Calculated properties

## half-Heusler NbRuSb (No. 216), (110) surface plane, 10.9 Å slab
r2SCAN results
surface energy per unit area: 1.98 J/m²

## AlGa₂P₂Sb (No. 119), (100) surface plane, 4.1 Å slab
PBEsol results
remark: doubtful: it includes the strain energy of another functional's geometry
surface energy per unit area: 0.61 J/m²

## AuInO₂ (No. 166), (101̄0) surface plane, 3.8 Å slab
r2SCAN results
surface energy per unit area: 1.39 J/m²

## zinc-blende ZnS (F-43m), (110) surface, 7.6 Å film
PBE results
remark: doubtful: it includes the strain energy of another functional's geometry
surface energy per unit area: 0.40 J/m²

## ordered Sn₀.₅Si₀.₅O₂ (No. 65), (010) surface plane, 6.4 Å slab
LDA results
surface energy per unit area: 1.30 J/m²

## ordered In₀.₅Ga₀.₅As (No. 156), (112̄0) surface plane, 6.3 Å slab
PBE results
surface energy per unit area: 0.43 J/m²

## Fe₂Ni₃Pt (No. 123), (110) surface plane, 3.6 Å slab
MACE-MPA-0 (machine-learned potential) results
surface energy per unit area: 2.01 J/m²

## GeN₂OSi (No. 4), (100) surface plane, 19.2 Å slab
PBEsol results
surface energy per unit area: 1.72 J/m²

## tantala (No. 59), (010) surface plane, 19.7 Å slab
PBEsol results
remark: doubtful: it includes the strain energy of another functional's geometry
surface energy per unit area: 0.89 J/m²

## zirconium orthosilicate (No. 119), (100) surface plane, 5.6 Å slab
PET-OMat-S (machine-learned potential) results
surface energy per unit area: 0.59 J/m²

## WMo (Imma), (001) surface, 13.5 Å film
EAM (force field) results
surface energy per unit area: 2.40 J/m²

## ditungsten boride (No. 140), (101) surface plane, 3.6 Å slab
PET-MAD-S 1.6 (machine-learned potential) results
surface energy per unit area: 3.41 J/m²

## wurtzite CuCl (P63mc), (11-20) surface, 3.7 Å film
PET-OMat-S (machine-learned potential) results
surface energy per unit area: 0.08 J/m²

## K₂O₂Pd (No. 71), (010) surface plane, 5.3 Å slab
PBEsol results
surface energy per unit area: 0.50 J/m²

## Hg₃In (No. 59), (100) surface plane, 5.7 Å slab
PBEsol results
remark: doubtful: it includes the strain energy of another functional's geometry
surface energy per unit area: 0.35 J/m²

## Ga2CS (R3m), (11-20) surface, 5.3 Å film
PBE results
surface energy per unit area: 1.07 J/m²

## NiO₂Sr (No. 63), (001) surface plane, 5.6 Å slab
LDA results
remark: doubtful: it includes the strain energy of another functional's geometry
surface energy per unit area: 1.51 J/m²

## RhRu₃ (No. 63), (001) surface plane, 8.6 Å slab
PBE results
surface energy per unit area: 2.46 J/m²

## ordered Ge₀.₅Si₀.₅O₂ (No. 5), (001) surface plane, 19.0 Å slab
PBEsol results
surface energy per unit area: 1.37 J/m²

## AgAl₂NiRu (No. 107), (110) surface plane, 4.2 Å slab
PET-OMat-S (machine-learned potential) results
surface energy per unit area: 1.65 J/m²

## FeNi (No. 129), (110) surface plane, 5.3 Å slab
PBE results
surface energy per unit area: 2.32 J/m²

## MgSSeSn (No. 160), (112̄0) surface plane, 3.9 Å slab
PET-OMAD-S (machine-learned potential) results
surface energy per unit area: 0.26 J/m²

## Al₂CS (No. 166), (112̄0) surface plane, 4.8 Å slab
PET-MAD-S 1.6 (machine-learned potential) results
surface energy per unit area: 1.82 J/m²

## KNaTe (No. 62), (001) surface plane, 18.8 Å slab
PBEsol results
remark: doubtful: it includes the strain energy of another functional's geometry
surface energy per unit area: 0.29 J/m²